formula; symmetry; case; method; remark; defect formation enthalpy with the Fermi energy at midgap [eV]
Cu2BeSnS4; I-42m; substitutional Al on the Be site, at the allowed chemical potentials that minimize its formation energy; r2SCAN with HSE06 band edges; further charges may be stable; 0.34
ZnBe2Se3; Cc; Zn vacancy, in the growth that favours it most; r2SCAN with HSE06 band edges; -; 0.36
Ga2SbP; I-42d; substitutional Si on the Ga site, at the allowed chemical potentials that minimize its formation energy; r2SCAN with HSE06 band edges; further charges may be stable; 0.74
Cd4SeS3; Pmn21; interstitial H, in the growth that favours it most; r2SCAN+rVV10 with HSE06 band edges; -; 1.32
post-aragonite barium carbonate; -; interstitial H, at the allowed chemical potentials that minimize its formation energy; r2SCAN with HSE06 band edges; -; 1.96
Bi3In4S10; P-1; In-site vacancy, 2i site at (0.13, 0.88, 0.06), under the growth conditions most favorable for the defect; r2SCAN with HSE06 band edges; further charges may be stable; 1.84
Ag4P2S7; C2/c; Ag-site vacancy, Wyckoff position 8f (0.04, 0.22, 0.05), at the chemical potential limit most favorable to the defect; r2SCAN with HSE06 band edges; -; -0.40
Mg6ZrO8; Fm-3m; substitutional N on the O site, 8c position, (x, y, z) = (0.25, 0.25, 0.25), growth chemical potentials minimizing the defect's E_form; r2SCAN with HSE06 band edges; The perfect crystal gains by a distortion that a defect or a carrier set off in another calculation, so it is probably unstable at 0 K, and these numbers are for the undistorted form; 1.71